the reaction HF* → F* + H* on Al-terminated Al3Ti(110); optB88-vdW//rev-vdW-DF2 (remark: the same calculation in rev-vdW-DF2 missed its lab check); E<sub>TS</sub> − E<sub>IS</sub>, with the adsorbed reactant as initial state: 0.16 eV; transition-state energy relative to the gas-phase reactant: -0.11 eV
reaction Al(EtCp)(CH3)2* → Al(EtCp)(CH3)* + CH3* on Al-terminated RuAl(100); optB88-vdW//rev-vdW-DF2 (remark: the same calculation in rev-vdW-DF2 missed its lab check); E<sub>TS</sub> − E<sub>IS</sub>, with the adsorbed reactant as initial state: 0.92 eV; transition-state energy relative to the gas-phase reactant: -0.91 eV